First-principles data

Compound & Symmetry & Case & Method & Result \\
\hline
monoclinic In$_{3}$BN$_{4}$ & #6 & - & PET-MAD-S 1.6 (machine-learned potential) & lowest optical phonon at the zone centre (negative if imaginary) -474.9 cm⁻¹ \\
rhombohedral ZnSnO$_{3}$ & #155 & started as R32 & GGA-PBEsol & lowest optical phonon at the zone centre (negative if imaginary) 99.52 cm⁻¹ \\
TaAs & I41md & - & r²SCAN & lowest optical phonon at the zone centre (negative if imaginary) 124.0 cm⁻¹ \\
tetragonal HfCr$_{2}$N$_{3}$ & #139 & - & PET-OMat-S (machine-learned potential) & lowest optical phonon at the zone centre (negative if imaginary) 58.75 cm⁻¹ \\
trigonal In$_{3}$GaSe$_{4}$ & #156 & - & PBE+D3(BJ) & lowest optical phonon at the zone centre (negative if imaginary) 17.97 cm⁻¹ \\
trigonal Al$_{4}$Se$_{3}$S & #156 & - & PBE+D3(BJ) & lowest optical phonon at the zone centre (negative if imaginary) 23.02 cm⁻¹ \\
trigonal MgSnN$_{2}$ & #156 & at 5 GPa & GGA-PBEsol & lowest optical phonon at the zone centre (negative if imaginary) 121.5 cm⁻¹ \\
trigonal TaWCN & #156 & - & PET-OMAD-S (machine-learned potential) & lowest optical phonon at the zone centre (negative if imaginary) 124.1 cm⁻¹ \\
tetragonal GeGa$_{2}$Se$_{2}$Te$_{2}$ & #119 & - & PET-OMat-S (machine-learned potential) & lowest optical phonon at the zone centre (negative if imaginary) -110.1 cm⁻¹ \\
cubic Al$_{2}$Pb & #225 & - & GGA-PBE & lowest optical phonon at the zone centre (negative if imaginary) 148.7 cm⁻¹ \\
trigonal LaLuO$_{3}$ & #156 & at 8 GPa & GGA-PBE & lowest optical phonon at the zone centre (negative if imaginary) 104.6 cm⁻¹; mean electronic relative permittivity 4.572 \\
ZrTe$_{2}$ & - & nanosheet, +0.75% biaxial strain in its plane & PET-OMAD-S (machine-learned potential) & lowest optical phonon at the zone centre (negative if imaginary) 101.1 cm⁻¹ \\